DFT results

Q: What does r2SCAN meta-GGA give for interstitial O at the (211) twin boundary in θ-CuAl2 (most stable interstitial site, one solute atom per 0.74 nm²) (remark: not checked against measurements)?
A: The segregation energy from an interstitial site in bulk CuAl2 (negative if bound) is -0.40 eV.